compound  system  method  result
reactant complex of the gas-phase ligand exchange ScCp2Cl + Al(CH3)3 → Sc(CH3)CpCl + Al(CH3)2Cp  S = 0  ωB97X-D3(BJ)  interatomic distance R(Sc-C) for the bond cleaved during the reaction 2.44 angstrom; Mayer bond order for the scandium–carbon bond that undergoes cleavage in the reaction 1.97; interatomic distance R(Al-C) for the bond cleaved during the reaction 2.06 angstrom; Mayer bond order for the aluminum–carbon bond that undergoes cleavage in the reaction 0.67; Sc–C distance (bond formed in the reaction) 2.47 angstrom; MBO(Sc–C) for the bond formed during the reaction 0.50
gas-phase protolysis ScCp2Cl + N2H4 → Sc(NH2NH)CpCl + CpH  -  ωB97X-D3(BJ)  length of the reacting Sc–C bond in the first reactant 2.44 angstrom; MBO of the reacting Sc–C bond in reactant 1 1.82; Hirshfeld partial charge on the Sc atom of the first reactant 0.44 e; d(H–N) of the reacting bond in the second reactant 1.02 angstrom; Mayer's bond order for the reacting hydrogen-nitrogen bond in the second-listed reactant 0.99